Relaxed structures from a DFT study of interstitial H near the interface of amorphous Al2O3 on β-Ga2O3(-201)

They can include metastable forms and reference structures, such as a clean host or a free molecule. Learned potentials proposed many of the starting structures, and made any amorphous part.

A periodic cell (Al48Ga60HO162, charge +1), relaxed in HSE06:
271
Lattice="10.5862 0 0 0.3246 10.5813 0 0 0 25.3893" pbc="T T T"
Al 0.465 9.948 0.02
Ga 5.974 8.696 0.108
Ga 3.675 6.672 0.205
Ga 9.879 2.267 0.343
Ga 7.838 0.155 0.416
Ga 1.687 4.25 0.425
O 3.372 4.87 0.816
O 5.446 6.958 0.772
O 7.604 9.092 1.03
O 0.987 2.687 1.079
O 0.395 5.528 1.069
O 4.764 9.963 1.103
O 9.597 0.479 1.173
O 3.884 1.92 1.234
O 6.211 4.025 1.151
O 8.392 6.145 1.163
O 6.654 1.441 1.263
O 2.616 7.698 1.29
O 10.487 8.503 1.318
O 1.848 10.439 1.319
O 8.826 3.391 1.423
Ga 6.455 5.9 2
Ga 4.339 3.774 2.068
Ga 2.076 1.615 2.224
Ga 1.039 7.198 2.237
Ga 8.69 8.04 2.178
Ga 3.217 9.289 2.15
Ga 5.07 0.804 2.401
Ga 7.271 2.911 2.465
Ga 9.383 4.958 2.466
Ga 10.844 10.122 2.622
O 4.939 5.323 3.11
O 7.117 7.376 3.144
O 2.764 3.224 3.157
O 3.319 0.402 3.297
O 5.505 2.538 3.326
O 9.893 6.724 3.264
O 7.669 4.649 3.353
O 2.069 6.046 3.434
O 4.284 8.205 3.422
O 1.485 8.843 3.406
O 9.254 9.468 3.449
O 0.621 1.094 3.482
O 6.448 10.275 3.518
O 8.316 1.787 3.613
O 10.516 3.95 3.584
Ga 3.785 6.508 3.933
Ga 5.987 8.551 3.998
Ga 7.79 0.118 4.144
Ga 10.005 2.282 4.137
Ga 1.659 4.37 4.059
Ga 3.208 0.528 5.148
Ga 9.764 6.879 5.129
Ga 5.379 2.66 5.173
Ga 7.563 4.782 5.19
Ga 1.395 8.955 5.238
O 4.9 0.981 5.735
O 7.066 3.104 5.754
O 9.257 5.215 5.753
O 0.851 7.289 5.751
O 3.071 9.448 5.758
O 1.496 4.492 5.933
O 3.676 6.613 5.853
O 5.874 8.724 5.893
O 7.694 0.276 5.998
O 2.073 1.716 5.972
O 9.868 2.4 6.001
O 4.232 3.842 5.95
O 6.425 5.97 5.956
O 8.624 8.059 5.954
O 10.81 10.165 5.983
Ga 4.85 5.401 6.917
Ga 1.904 6.235 6.946
Ga 7.057 7.511 6.941
Ga 4.112 8.363 6.928
Ga 0.521 1.133 6.965
Ga 8.11 2.034 6.97
Ga 2.676 3.264 6.959
Ga 10.287 4.146 6.995
Ga 9.25 9.585 6.965
Ga 6.265 10.501 6.976
O 2.545 7.779 7.948
O 9.338 0.773 7.988
O 6.568 1.485 8.031
O 0.906 2.909 8
O 3.105 5.032 7.98
O 0.347 5.665 8.007
O 5.288 7.144 7.967
O 7.47 9.259 7.992
O 4.726 9.908 7.979
O 8.699 3.562 8.051
O 1.542 0.068 8.232
O 3.701 2.2 8.213
O 5.878 4.352 8.21
O 8.094 6.466 8.218
O 10.285 8.541 8.234
Ga 3.241 0.508 8.764
Ga 5.368 2.678 8.754
Ga 7.558 4.822 8.768
Ga 9.793 6.865 8.795
Ga 1.411 8.95 8.77
H 7.81 2.436 9.698
Ga 9.369 0.754 9.818
Ga 2.997 5.161 9.843
Ga 5.182 7.261 9.827
Ga 0.805 3.058 9.856
Ga 7.355 9.373 9.851
O 0.369 1.357 10.422
O 2.51 3.479 10.398
O 4.689 5.594 10.415
O 6.872 7.691 10.413
O 9.057 9.768 10.43
O 8.121 2.054 10.528
O 3.155 0.641 10.632
O 5.355 2.769 10.638
O 4.022 8.439 10.615
O 1.278 9.088 10.635
O 6.21 10.578 10.635
O 10.237 4.24 10.656
O 7.495 4.86 10.655
O 1.852 6.346 10.662
O 9.682 6.98 10.669
Ga 4.655 9.967 11.62
Ga 1.395 0.271 11.653
Ga 6.414 1.517 11.727
Ga 3.532 2.421 11.662
Ga 5.713 4.541 11.682
Ga 0.301 5.779 11.682
Ga 7.899 6.664 11.705
Ga 2.482 7.871 11.666
Ga 10.115 8.717 11.692
Ga 8.713 3.768 11.756
O 2 1.819 12.637
O 4.152 3.964 12.639
O 10.722 10.293 12.613
O 4.736 1.188 12.73
O 6.977 3.272 12.711
O 6.342 6.068 12.678
O 8.538 8.186 12.667
O 2.897 9.607 12.673
O 7.559 0.457 12.794
O 9.73 2.564 12.791
O 9.127 5.43 12.782
O 0.702 7.535 12.794
O 5.706 8.914 12.827
O 1.319 4.68 12.851
O 3.49 6.842 12.944
Ga 9.247 0.897 13.367
Ga 0.832 3.006 13.39
Ga 7.382 9.37 13.419
Ga 2.99 5.149 13.459
Ga 5.185 7.273 13.465
Al 2.806 9.731 14.45
Al 4.673 1.211 14.546
Al 6.907 3.379 14.539
Al 9.156 5.509 14.619
Al 0.577 7.649 14.621
O 4.463 10.149 14.929
O 6.313 1.757 14.972
O 8.569 3.879 15.044
O 1.306 0.25 15.134
O 0.207 5.979 15.114
O 9.096 0.981 15.185
O 0.738 2.905 15.207
O 5.689 4.531 15.198
O 2.177 8.24 15.168
O 2.896 5.042 15.261
O 8.027 6.686 15.315
O 5.361 7.377 15.304
O 7.279 9.508 15.25
O 3.533 2.313 15.365
O 9.995 8.764 15.403
Al 6.452 6.074 15.92
Al 1.856 1.712 16.011
Al 7.311 0.688 16.124
Al 4.072 3.901 16.113
Al 9.656 2.742 16.213
Al 5.575 9.061 16.167
Al 10.507 10.361 16.183
Al 8.468 8.306 16.44
Al 1.381 5.168 16.458
O 5.64 0.146 17.037
O 7.973 2.288 17.026
Al 2.346 8.324 16.982
O 0.118 1.383 17.116
O 10.5 4.178 17.178
O 3.96 9.056 17.249
O 8.723 10.222 17.24
O 1.506 6.796 17.341
O 6.759 8.097 17.337
O 2.673 4.195 17.431
O 6.943 5.257 17.388
O 1.046 9.476 17.449
O 2.608 1.037 17.543
O 5.106 3.531 17.663
O 9.315 7.199 17.705
Al 4.098 0.145 17.913
Al 6.986 3.41 18.08
Al 1.082 0.44 18.29
Al 8.217 5.948 18.365
Al 3.826 4.125 18.733
Al 0.333 7.418 18.697
Al 7.795 0.526 18.838
Al 10.226 4.106 18.913
O 8.474 4.255 18.965
O 6.635 1.914 19.15
Al 6.631 8.268 19.116
O 10.701 5.747 19.554
O 2.112 7.912 19.61
O 4.377 0.445 19.657
O 4.179 5.57 19.666
O 7.484 6.803 19.721
O 4.927 8.345 19.708
O 7.551 9.626 19.711
O 9.144 0.684 19.898
O 0.467 2.873 19.851
O 10.31 8.587 19.92
O 1.167 0.178 19.956
O 3.489 2.94 19.994
Al 3.612 7.183 20.12
Al 5.224 2.068 20.272
Al 1.94 3.068 20.815
Al 1.237 9.108 20.841
Al 4.418 9.717 20.791
Al 10.529 1.276 20.908
Al 9.067 9.6 20.872
O 5.811 3.72 20.962
Al 5.032 5.301 21.34
Al 0.324 5.817 21.304
Al 7.989 6.494 21.397
O 1.665 4.658 21.662
O 9.24 5.234 21.835
O 4.095 6.865 21.801
O 2.918 9.426 21.758
O 8.653 8.028 21.918
O 10.604 10.239 21.921
O 5.414 1.474 21.966
O 1.566 1.828 21.951
O 0.91 7.318 21.995
O 6.409 6.243 22.074
O 5.541 9.323 22.082
O 9.494 2.208 22.241
O 8.149 10.533 22.331
Al 6.162 0.068 22.747
Al 5.607 3.134 22.753
O 4.288 4.407 22.758
Al 5.486 7.649 22.82
Al 8.889 3.735 22.901
Al 9.265 0.646 23.214
Al 2.648 4.763 23.16
O 7.19 3.697 23.485
Al 3.105 9.413 23.548
Al 1.733 1.725 23.673
Al 0.979 7.375 23.726
Al 8.627 8.308 23.662
O 6.92 7.977 23.982
O 3.049 0.535 24.096
O 2.054 3.414 24.142
O 2.193 6.134 24.21
O 9.866 7.052 24.236
O 4.267 8.162 24.183
O 1.53 8.954 24.261
O 0.238 1.033 24.36
O 5.268 2.419 24.4
O 9.74 4.154 24.415
O 9.418 9.734 24.407
O 6.19 10.502 24.5
O 8.26 1.679 24.684
Al 4.484 0.977 25.135
Al 6.815 2.879 25.135
Al 9.582 5.671 25.292

A periodic cell (Al48Ga60HO162, charge -1), relaxed in HSE06:
271
Lattice="10.5862 0 0 0.3246 10.5813 0 0 0 25.3893" pbc="T T T"
Al 0.46 9.93 0.023
Ga 5.967 8.68 0.117
Ga 3.674 6.65 0.222
Ga 7.828 0.145 0.418
Ga 9.868 2.246 0.35
Ga 1.684 4.226 0.447
O 3.374 4.846 0.806
O 5.447 6.936 0.762
O 7.612 9.071 1.007
O 0.981 2.654 1.061
O 0.402 5.51 1.057
O 4.763 9.951 1.094
O 9.591 0.461 1.165
O 6.648 1.435 1.248
O 3.88 1.901 1.232
O 6.199 4.015 1.152
O 8.393 6.13 1.157
O 2.611 7.687 1.286
O 10.492 8.489 1.301
O 1.845 10.418 1.306
O 8.8 3.386 1.394
Ga 6.449 5.883 2.017
Ga 4.335 3.756 2.083
Ga 2.071 1.594 2.223
Ga 1.036 7.184 2.249
Ga 8.688 8.022 2.174
Ga 3.215 9.273 2.163
Ga 5.062 0.793 2.423
Ga 7.26 2.902 2.481
Ga 9.367 4.944 2.482
Ga 10.846 10.099 2.62
O 2.743 3.213 3.129
O 4.923 5.317 3.099
O 7.112 7.37 3.124
O 9.892 6.717 3.245
O 3.307 0.38 3.285
O 5.496 2.526 3.322
O 7.654 4.639 3.347
O 2.071 6.016 3.413
O 4.296 8.182 3.401
O 1.485 8.825 3.406
O 9.256 9.444 3.432
O 0.623 1.069 3.465
O 10.526 3.911 3.537
O 6.465 10.242 3.48
O 8.327 1.756 3.571
Ga 3.774 6.499 3.945
Ga 5.989 8.53 4.024
Ga 7.796 0.097 4.145
Ga 10.007 2.254 4.138
Ga 1.656 4.349 4.076
Ga 9.748 6.882 5.127
Ga 3.191 0.521 5.152
Ga 5.364 2.653 5.199
Ga 7.549 4.778 5.214
Ga 1.386 8.944 5.255
O 4.899 0.947 5.657
O 7.069 3.082 5.714
O 9.271 5.198 5.663
O 0.851 7.265 5.715
O 3.075 9.425 5.724
O 3.648 6.62 5.843
O 4.167 3.853 5.859
O 1.474 4.476 5.928
O 6.394 6.013 5.866
O 5.87 8.724 5.893
O 7.722 0.229 5.972
O 2.083 1.708 5.988
O 9.895 2.346 5.972
O 8.61 8.03 5.972
O 10.812 10.142 6.013
Ga 4.811 5.418 6.849
Ga 10.304 4.145 6.949
Ga 6.25 10.466 6.94
Ga 0.513 1.133 6.998
Ga 8.108 2.022 7.009
Ga 2.706 3.253 7.005
Ga 1.863 6.241 6.978
Ga 7.047 7.459 6.99
Ga 4.087 8.383 6.963
Ga 9.229 9.575 6.998
O 6.518 1.405 7.893
O 8.771 3.597 7.892
O 2.5 7.803 7.934
O 9.316 0.773 8.025
O 0.935 2.896 7.997
O 3.046 5.039 7.977
O 0.312 5.673 7.983
O 5.259 7.179 7.965
O 7.459 9.209 7.994
O 4.698 9.924 7.958
O 5.765 4.444 8.079
O 1.562 0.073 8.231
O 3.803 2.237 8.233
O 8.03 6.34 8.242
O 10.255 8.499 8.233
Ga 3.266 0.565 8.765
Ga 5.547 2.725 8.815
Ga 7.49 4.615 8.826
Ga 9.713 6.819 8.796
Ga 1.364 8.974 8.775
H 7.092 3.089 9.384
Ga 5.182 7.233 9.835
Ga 9.221 0.876 9.887
Ga 0.79 3.039 9.853
Ga 2.993 5.134 9.85
Ga 7.345 9.355 9.854
O 0.331 1.348 10.407
O 2.48 3.47 10.421
O 4.678 5.574 10.442
O 6.853 7.688 10.44
O 9.041 9.775 10.416
O 3.127 0.623 10.634
O 4.019 8.416 10.636
O 1.26 9.079 10.639
O 6.199 10.562 10.635
O 5.24 2.75 10.736
O 10.215 4.216 10.654
O 1.842 6.318 10.682
O 9.676 6.976 10.67
O 8.138 1.998 10.839
O 7.488 4.939 10.757
Ga 1.362 0.274 11.632
Ga 4.644 9.973 11.626
Ga 6.467 1.516 11.686
Ga 3.538 2.413 11.678
Ga 8.668 3.66 11.699
Ga 5.7 4.52 11.742
Ga 0.259 5.751 11.686
Ga 7.88 6.615 11.725
Ga 2.46 7.861 11.657
Ga 10.083 8.719 11.671
O 1.988 1.806 12.649
O 10.689 10.297 12.615
O 4.118 3.966 12.704
O 6.308 6.067 12.749
O 8.519 8.162 12.673
O 2.869 9.604 12.676
O 4.723 1.145 12.752
O 6.924 3.294 12.782
O 9.137 5.414 12.81
O 0.68 7.538 12.795
O 7.486 0.433 12.909
O 9.718 2.606 12.906
O 1.293 4.683 12.88
O 5.667 8.91 12.863
O 3.444 6.856 12.98
Ga 9.197 0.913 13.332
Ga 0.836 2.999 13.411
Ga 7.357 9.328 13.43
Ga 2.959 5.157 13.473
Ga 5.145 7.27 13.483
Al 2.791 9.723 14.44
Al 4.668 1.195 14.542
Al 6.882 3.373 14.565
Al 9.145 5.483 14.618
Al 0.558 7.635 14.602
O 6.289 1.756 15.041
O 4.44 10.142 14.973
O 8.536 3.871 15.12
O 0.192 5.973 15.142
O 1.295 0.232 15.159
O 9.085 0.975 15.191
O 0.751 2.904 15.244
O 5.663 4.519 15.244
O 2.157 8.232 15.17
O 2.876 5.038 15.285
O 8.019 6.666 15.343
O 5.336 7.365 15.334
O 7.263 9.47 15.277
O 3.529 2.295 15.386
O 9.986 8.746 15.408
Al 6.435 6.062 15.931
Al 1.859 1.698 16.02
Al 7.318 0.656 16.114
Al 4.059 3.89 16.117
Al 9.648 2.716 16.22
Al 5.565 9.04 16.181
Al 10.5 10.349 16.169
Al 8.458 8.288 16.434
Al 1.366 5.151 16.459
Al 2.335 8.306 16.968
O 5.644 0.106 17.082
O 0.107 1.359 17.132
O 7.982 2.231 17.099
O 10.491 4.163 17.198
O 8.724 10.191 17.241
O 3.944 9.031 17.277
O 6.921 5.243 17.411
O 1.508 6.78 17.363
O 6.753 8.067 17.355
O 2.661 4.181 17.452
O 1.032 9.444 17.462
O 2.599 1.016 17.558
O 5.095 3.509 17.69
O 9.309 7.187 17.718
Al 4.088 0.123 17.922
Al 6.974 3.397 18.097
Al 1.071 0.41 18.289
Al 8.2 5.946 18.367
Al 3.817 4.115 18.743
Al 0.326 7.417 18.694
Al 7.794 0.545 18.808
Al 10.214 4.105 18.923
O 8.463 4.258 18.986
Al 6.631 8.273 19.12
O 6.622 1.914 19.183
O 10.7 5.743 19.566
O 2.106 7.904 19.64
O 4.359 0.439 19.671
O 4.173 5.561 19.68
O 7.478 6.805 19.73
O 4.926 8.339 19.72
O 7.548 9.636 19.706
O 9.138 0.684 19.891
O 0.453 2.875 19.871
O 10.303 8.582 19.927
O 1.159 0.172 19.96
O 3.479 2.938 20.016
Al 3.611 7.177 20.125
Al 5.209 2.062 20.284
Al 1.929 3.065 20.828
Al 1.228 9.102 20.849
Al 4.41 9.71 20.799
Al 10.519 1.271 20.905
Al 9.056 9.607 20.863
O 5.802 3.715 20.982
Al 0.319 5.815 21.312
Al 5.025 5.295 21.352
Al 7.984 6.492 21.4
O 1.659 4.655 21.677
O 9.232 5.231 21.84
O 4.093 6.861 21.807
O 2.913 9.424 21.77
O 8.644 8.027 21.924
O 10.595 10.237 21.918
O 5.398 1.469 21.977
O 1.562 1.821 21.961
O 0.898 7.313 22.008
O 6.405 6.236 22.081
O 5.541 9.317 22.084
O 9.487 2.203 22.24
O 8.142 10.54 22.322
Al 6.159 0.065 22.749
Al 5.602 3.128 22.769
O 4.284 4.405 22.775
Al 5.482 7.645 22.826
Al 8.882 3.727 22.903
Al 9.26 0.639 23.216
Al 2.643 4.754 23.176
O 7.187 3.688 23.496
Al 3.103 9.406 23.559
Al 1.73 1.714 23.684
Al 0.975 7.364 23.737
Al 8.625 8.29 23.671
O 6.916 7.965 23.983
O 3.051 0.528 24.101
O 2.05 3.404 24.149
O 2.198 6.134 24.21
O 9.861 7.035 24.239
O 4.268 8.16 24.183
O 1.526 8.945 24.259
O 0.233 1.017 24.354
O 5.269 2.406 24.408
O 9.744 4.147 24.402
O 9.418 9.72 24.396
O 6.194 10.492 24.497
O 8.26 1.66 24.673
Al 4.49 0.96 25.15
Al 6.815 2.867 25.156
Al 9.584 5.65 25.298

A periodic cell (Al48Ga60HO162, net moment 1 μB), relaxed in HSE06:
271
Lattice="10.5862 0 0 0.3246 10.5813 0 0 0 25.3893" pbc="T T T"
Al 0.453 9.934 0.026
Ga 5.96 8.686 0.112
Ga 3.665 6.659 0.212
Ga 9.866 2.252 0.348
Ga 7.825 0.147 0.418
Ga 1.676 4.235 0.436
O 3.364 4.856 0.804
O 5.436 6.945 0.762
O 7.597 9.079 1.018
O 0.976 2.668 1.069
O 6.198 4.016 1.147
O 0.389 5.516 1.059
O 4.753 9.956 1.094
O 9.583 0.469 1.169
O 3.873 1.909 1.23
O 8.383 6.134 1.155
O 6.643 1.435 1.25
O 2.601 7.693 1.28
O 10.478 8.496 1.309
O 1.835 10.428 1.313
O 8.806 3.385 1.406
Ga 6.443 5.89 2.001
Ga 4.328 3.764 2.07
Ga 2.064 1.604 2.227
Ga 1.028 7.191 2.24
Ga 8.679 8.03 2.179
Ga 3.204 9.278 2.155
Ga 5.055 0.795 2.407
Ga 7.259 2.903 2.468
Ga 9.368 4.95 2.468
Ga 10.832 10.113 2.625
O 2.747 3.219 3.142
O 4.926 5.315 3.101
O 7.103 7.368 3.132
O 3.306 0.39 3.293
O 5.493 2.527 3.321
O 7.656 4.64 3.348
O 9.883 6.716 3.256
O 2.062 6.034 3.422
O 4.276 8.191 3.41
O 1.476 8.833 3.402
O 9.24 9.46 3.439
O 0.608 1.086 3.474
O 6.44 10.261 3.505
O 8.309 1.774 3.599
O 10.507 3.936 3.568
Ga 3.775 6.497 3.943
Ga 5.975 8.539 4.005
Ga 9.993 2.272 4.144
Ga 1.648 4.361 4.063
Ga 7.778 0.109 4.15
Ga 9.75 6.871 5.13
Ga 3.196 0.519 5.152
Ga 5.366 2.652 5.177
Ga 7.549 4.774 5.193
Ga 1.383 8.945 5.24
O 4.891 0.969 5.729
O 7.057 3.093 5.748
O 9.248 5.203 5.743
O 0.841 7.277 5.745
O 3.062 9.436 5.753
O 4.215 3.836 5.942
O 1.48 4.484 5.932
O 6.408 5.965 5.948
O 3.661 6.606 5.854
O 8.609 8.054 5.949
O 5.86 8.717 5.894
O 7.681 0.268 5.998
O 2.058 1.709 5.966
O 9.855 2.39 6.001
O 10.796 10.158 5.976
Ga 4.836 5.393 6.918
Ga 7.044 7.502 6.943
Ga 4.098 8.356 6.935
Ga 0.509 1.124 6.966
Ga 8.097 2.028 6.978
Ga 2.662 3.256 6.961
Ga 10.273 4.139 7
Ga 1.889 6.228 6.953
Ga 9.237 9.577 6.967
Ga 6.252 10.492 6.984
O 9.326 0.762 7.99
O 6.556 1.475 8.038
O 0.895 2.898 8.002
O 3.092 5.022 7.982
O 0.335 5.658 8.012
O 5.275 7.135 7.97
O 2.53 7.771 7.953
O 7.458 9.248 7.996
O 4.712 9.899 7.985
O 8.691 3.554 8.054
O 1.526 0.061 8.239
O 3.687 2.193 8.218
O 5.862 4.346 8.213
O 8.079 6.457 8.223
O 10.269 8.534 8.241
Ga 3.227 0.501 8.773
Ga 5.355 2.671 8.764
Ga 7.546 4.809 8.778
Ga 9.778 6.856 8.804
Ga 1.396 8.942 8.779
H 7.766 2.419 9.719
Ga 9.352 0.748 9.82
Ga 2.981 5.151 9.845
Ga 5.169 7.251 9.829
Ga 0.789 3.049 9.857
Ga 7.341 9.363 9.854
O 0.35 1.351 10.44
O 2.492 3.471 10.415
O 4.671 5.586 10.432
O 6.856 7.684 10.431
O 9.041 9.763 10.45
O 8.099 2.046 10.547
O 3.139 0.633 10.646
O 4.009 8.427 10.63
O 1.262 9.08 10.65
O 5.335 2.762 10.655
O 10.223 4.229 10.672
O 7.478 4.856 10.673
O 1.839 6.334 10.679
O 9.667 6.972 10.684
O 6.197 10.566 10.652
Ga 4.641 9.956 11.625
Ga 1.38 0.261 11.661
Ga 6.399 1.508 11.735
Ga 3.517 2.412 11.671
Ga 5.696 4.532 11.693
Ga 0.286 5.767 11.689
Ga 7.884 6.652 11.714
Ga 2.468 7.861 11.673
Ga 10.1 8.707 11.701
Ga 8.696 3.756 11.761
O 10.712 10.278 12.638
O 4.723 1.179 12.747
O 1.989 1.804 12.66
O 6.961 3.263 12.73
O 4.138 3.952 12.663
O 6.329 6.055 12.704
O 8.526 8.172 12.688
O 2.884 9.597 12.687
O 7.539 0.451 12.819
O 9.71 2.558 12.813
O 9.113 5.417 12.801
O 0.687 7.524 12.809
O 5.685 8.909 12.85
O 1.299 4.674 12.873
O 3.47 6.837 12.966
Ga 9.232 0.886 13.373
Ga 0.817 2.994 13.396
Ga 7.367 9.358 13.424
Ga 2.974 5.14 13.467
Ga 5.169 7.263 13.474
Al 6.89 3.371 14.546
Al 2.791 9.722 14.457
Al 4.658 1.204 14.554
Al 9.142 5.497 14.628
Al 0.562 7.639 14.625
O 6.296 1.75 14.997
O 4.445 10.144 14.953
O 8.549 3.87 15.07
O 0.19 5.972 15.133
O 1.292 0.236 15.155
O 9.082 0.974 15.198
O 0.724 2.894 15.22
O 5.673 4.519 15.216
O 2.161 8.231 15.181
O 2.88 5.034 15.274
O 8.015 6.674 15.334
O 5.346 7.368 15.32
O 7.265 9.497 15.262
O 3.52 2.303 15.381
O 9.983 8.752 15.417
Al 6.436 6.063 15.928
Al 1.843 1.703 16.02
Al 7.302 0.673 16.128
Al 4.057 3.892 16.12
Al 9.642 2.728 16.221
Al 5.563 9.05 16.175
Al 10.496 10.351 16.19
Al 8.455 8.296 16.444
Al 1.367 5.159 16.463
Al 2.333 8.313 16.988
O 5.631 0.131 17.056
O 0.104 1.371 17.13
O 7.965 2.267 17.053
O 10.488 4.167 17.189
O 8.713 10.208 17.248
O 6.748 8.087 17.348
O 3.946 9.044 17.263
O 2.657 4.186 17.444
O 6.924 5.248 17.402
O 1.496 6.785 17.355
O 1.032 9.46 17.463
O 2.595 1.026 17.553
O 5.091 3.519 17.676
O 9.303 7.19 17.715
Al 4.084 0.134 17.919
Al 6.972 3.401 18.091
Al 1.069 0.427 18.297
Al 8.201 5.942 18.371
Al 3.813 4.117 18.741
Al 0.32 7.413 18.702
Al 7.785 0.526 18.835
Al 10.213 4.101 18.921
O 8.461 4.251 18.975
Al 6.621 8.266 19.122
O 6.622 1.908 19.163
O 10.692 5.741 19.561
O 2.101 7.905 19.62
O 4.362 0.439 19.664
O 4.167 5.564 19.671
O 7.472 6.8 19.727
O 4.916 8.339 19.712
O 7.541 9.624 19.714
O 9.136 0.68 19.897
O 0.454 2.868 19.859
O 10.298 8.581 19.925
O 1.157 0.171 19.963
O 3.475 2.934 20.005
Al 3.602 7.177 20.124
Al 5.209 2.062 20.278
Al 1.926 3.062 20.824
Al 1.224 9.1 20.85
Al 4.406 9.71 20.796
Al 10.517 1.269 20.913
Al 9.055 9.598 20.876
O 5.799 3.714 20.966
Al 5.02 5.295 21.346
Al 0.313 5.812 21.31
Al 7.977 6.49 21.402
O 1.653 4.653 21.668
O 9.227 5.229 21.835
O 4.086 6.859 21.803
O 2.908 9.419 21.763
O 8.641 8.024 21.923
O 10.592 10.232 21.922
O 5.399 1.468 21.968
O 1.555 1.821 21.957
O 0.897 7.314 21.998
O 6.398 6.235 22.078
O 5.537 9.316 22.078
O 9.482 2.202 22.239
O 8.138 10.535 22.325
Al 6.153 0.062 22.747
Al 5.596 3.126 22.759
O 4.276 4.4 22.761
Al 5.475 7.645 22.824
Al 8.876 3.726 22.901
Al 9.253 0.641 23.219
Al 2.637 4.755 23.168
O 7.179 3.688 23.485
Al 3.094 9.407 23.555
Al 1.722 1.717 23.68
Al 0.969 7.368 23.73
Al 8.617 8.295 23.67
O 6.909 7.968 23.981
O 3.041 0.529 24.095
O 2.043 3.406 24.144
O 2.187 6.132 24.204
O 9.856 7.04 24.234
O 4.259 8.16 24.178
O 1.517 8.948 24.258
O 0.226 1.022 24.357
O 5.259 2.409 24.4
O 9.734 4.149 24.404
O 9.408 9.723 24.401
O 6.181 10.494 24.495
O 8.252 1.665 24.674
Al 4.477 0.965 25.141
Al 6.806 2.868 25.143
Al 9.574 5.657 25.292
